First-principles data

Crystal & Symmetry & System & Method & Remark & Result \\
\hline
tetragonal RhCr & #123 & - & LAK & - & electronic density of states near the Fermi level (within about 0.4 eV) 0.913 states/eV per atom \\
Mg4NiB15 & Cm & middle pair & mBEEF & doubtful: it includes the strain energy of another functional's geometry & pair association energy (negative favors association) -0.157 eV \\